First-principles data

Ca2SnGeSe4 (No. 10) by LDA (remark: without LO-TO splitting) => top optical phonon 233 cm-1
BaLaAuS3 (No. 63) by SevenNet-l3i5 (machine-learned potential) (remark: without LO-TO splitting) => top optical phonon 252 cm-1